DFT results

the interface between LaTa and HfO₂ was studied in DFT-r2SCAN (remark: a learned potential made the glass), where its separated-electrode WF equals 2.76 eV and its rigid work of separation equals 2.96 J m⁻².